compound  system  functional  remark  shift of the top interface's electron barrier from the stoichiometric interface's [eV]
w-Al0.67Sc0.33N(0001) capacitor (Mo(110) electrodes, shorted, V = 0)  8 cation planes thick, ordered alloy with zigzag chains of the rarer cation, bcc Mo strained to fit the film, single domain, with Si in place of all the outermost cations at its top interface, polarized away from the top interface  PBEsol on r²SCAN+rVV10 geometries  not checked against measurements; an interface reacted  -0.26
Mo/o-HfO2/Mo stack in short circuit ((001)-oriented Pca2_1 film, (110)-oriented metal)  8 cation planes thick, bcc Mo strained to fit the film, abrupt single-domain model, polarization counted from cubic fluorite, with 1 O added for each outermost cation at its top interface, polarized away from the top interface  TASK on r²SCAN+rVV10 geometries  not checked against measurements  0.51
RuAl(110)/Pca2_1-Hf0.5Zr0.5O2(001)/RuAl(110) heterostructure under short-circuit boundary conditions  8 cation planes thick, ordered alloy, CsCl-type RuAl strained to fit the film, abrupt single-domain model, polarization counted from cubic fluorite, with 1/2 H added for each outermost cation at its top interface, polarized toward the top interface  r²SCAN+rVV10  not checked against measurements  0.22
zero-bias junction of FE Hf0.5Zr0.5O2(001) (Pca2_1) with Ti-terminated TiN(111) on both sides  8 cation planes thick, ordered alloy, rock-salt TiN strained to fit the film, abrupt single-domain model, polarization counted from cubic fluorite, with Nb in place of all the outermost cations and 1/2 O added for each outermost cation at its top interface, polarized away from the top interface  LDA on r²SCAN+rVV10 geometries  not checked against measurements; the film became distorted at an interface; the reference film became distorted at an interface  0.65
W/o-HfO2/W stack in short circuit ((001)-oriented Pca2_1 film, (110)-oriented metal)  8 cation planes thick, bcc W strained to fit the film, abrupt single-domain model, polarization counted from cubic fluorite, with 1/2 O removed and 1/2 N added for each outermost cation at its top interface, polarized away from the top interface  r²SCAN+rVV10  not checked against measurements  -0.08
Pt(001)/P4mm-BaTiO3(001)/Pt(001) junction in short circuit  17 cation planes thick, ending in BaO, fcc Pt strained to fit the film, abrupt single-domain model, with Pb in place of all the outermost cations at its top interface, polarized away from the top interface  LDA on r²SCAN+rVV10 geometries  not checked against measurements  0.21
zero-bias junction of FE Hf0.5Zr0.5O2(001) (Pca2_1) with Ta-terminated TaN(111) on both sides  8 cation planes thick, ordered alloy, rock-salt TaN strained to fit the film, abrupt single-domain model, polarization counted from cubic fluorite, with 1 O removed for each outermost cation at its top interface, polarized away from the top interface  TASK on r²SCAN+rVV10 geometries  not checked against measurements; an electrode reconstructed in the reference capacitor  0.59
a shorted capacitor of polar (Pca21) Hf0.5Zr0.5O2 (001) between Mo(110) electrodes  8 cation planes thick, ordered alloy, bcc Mo strained to fit the film, single domain, polarization counted from cubic fluorite, with Sn in place of all the outermost cations at its top interface, polarized away from the top interface  PBEsol on r²SCAN+rVV10 geometries  not checked against measurements; an interface reacted  0.79
a shorted capacitor of polar (Pca21) Hf0.5Zr0.5O2 (111) between Pt(111) electrodes  6 cation planes thick, ordered alloy, fcc Pt strained to fit the film, abrupt single-domain model, polarization counted from cubic fluorite, with 1/2 N added for each outermost cation at its top interface, polarized toward the top interface  TASK on r²SCAN+rVV10 geometries  not checked against measurements; an electrode reconstructed; an electrode reconstructed in the reference capacitor  -0.34
MFM capacitor at 0 V (ferroelectric: Pca21 Hf0.5Zr0.5O2 (001), both electrodes: Si-terminated CoSi2 (001))  8 cation planes thick, ordered alloy, fluorite-type CoSi2 strained to fit the film, abrupt single-domain model, polarization counted from cubic fluorite, with 1 O added for each outermost cation at its top interface, polarized toward the top interface  r²SCAN+rVV10  not checked against measurements; the electrode is strained by up to 5.1%; an electrode reconstructed  -0.35